Calculated properties

Within ωB97X-D3(BJ), the product complex of the gas-phase ligand exchange RuCl2(CO)3 + Al(CH3)3 → Ru(CH3)Cl(CO)3 + Al(CH3)2Cl (singlet) is found to have a Ru-Cl bond length (bond that breaks during the reaction) of 2.47 Å, a MBO(Ru–Cl) for the bond broken during the reaction of 0.53, an Al-C bond length (bond that breaks during the reaction) of 3.77 Å, a MBO(Al–C) for the bond broken during the reaction of 0.00, a r_Ru–C (bond formed during the reaction) of 2.12 Å and a Mayer bond order (MBO) of the Ru–C bond created during the reaction of 0.94.